First-principles data

Task: estimate the RPBE result for a neutral Ga vacancy (site 2 of 2) in ordered In0.5Ga0.375Al0.125N (space group No. 81) (32-atom host supercell, chemical potentials taken from the elemental phases) (remark: doubtful: it includes the strain energy of another functional's geometry).
Answer: defect formation energy 6.63 eV

Q: What does HSE06@PBE give for Au3NbSe3S (space group R3m)?
A: The calculated largest energy gap near the Fermi level is 1.149 eV and the calculated E_gap (HOMO-LUMO) is 1.149 eV.

Task: estimate the DFT (PBEsol) result for neutral interstitial H in zinc-blende ZnSe (space group No. 216) (32 atoms per supercell).
Answer: maximum host-atom displacement Δr_max 0.592 Å

Q: What does DFT (PBE) give for ScAlCl6 (space group R-3)?
A: The atomic volume is 23.2 Å³ per atom.

Task: estimate the DFT (PBE) result for B19 TiPt(100) surface (space group No. 51) (11.6 Å thick).
Answer: density of states within about 0.2 eV of the Fermi energy 1.178 states/eV per atom

Q: What does DFT (r2SCAN) give for a neutral Mg vacancy (site 2 of 3) in Mg3CdZn4O8 (space group Pm) (32-atom cell)?
A: The net spin magnetic moment per cell is 2 μB and the largest local magnetic moment (spin contribution) is 0.305 μB.

Q: What does r2SCAN+D3(BJ) give for ordered In0.5Ga0.5As(11-20) surface (space group No. 156) (4.2 Å thick) (remark: doubtful: it includes the strain energy of another functional's geometry)?
A: The surface energy σ is 0.55 J m⁻².

Task: estimate the GFN1-xTB (tight binding) result for ordered NbWS0.5Se3.5 (space group No. 156).
Answer: density of states within about 0.4 eV of the Fermi energy 0.582 states/eV per atom

Task: estimate the rVV10 result for a neutral Se antisite on the S site (site 3 of 3) in ordered Hf0.6Zr0.4S0.6Se1.4 (space group No. 156) (45-atom host supercell, chemical potentials taken from the elemental phases).
Answer: defect formation energy 0.62 eV

Q: What does DFT (PBE) give for LiSrAl3P4 (space group P-43m)?
A: The direction-averaged hole mass mh (harmonic mean) is 1.292 m0.

Task: estimate the SevenNet-0 (machine-learned potential) result for substitutional Cl on the S site in cooperite (PtS) (-0.75% biaxial strain in the (001) plane, 1/16 doping).
Answer: substitution energy E_sub 0.93 eV

Q: What does RPBE give for a thin (010)-oriented layer of cadmium mercury zinc telluride CdHgZnTe3 (t_film ≈ 9 Å, surface ∥ parent {100}_tet)?
A: The conduction band minimum below the vacuum level is 3.92 eV.

Task: estimate the DFT (PBEsol) result for FeSbAs (space group Pmn21) (remark: doubtful: it includes the strain energy of another functional's geometry).
Answer: E_f -0.08 eV/atom

Q: What does DFT (LDA) give for ordered Mg5Al0.5In1.5 (space group No. 8)?
A: The density of states within about 0.4 eV of the Fermi energy is 0.350 states/eV per atom.

Task: estimate the WC result for substitutional Cu on the Zn site (4-fold site) in cobalt zinc oxide Co3Zn2O8 (space group No. 186) (on 1 of 4 sublattice sites).
Answer: calculated E_gap (HOMO-LUMO) 0.000 eV

Q: What does DFT (PBEsol) give for a neutral P vacancy (site 4 of 6) in gallium aluminum phosphide Ga2AlP3 (space group No. 156) (36 atoms per supercell)?
A: The calculated largest energy gap near the Fermi level is 0.527 eV and the calculated E_gap (HOMO-LUMO) is 0.000 eV.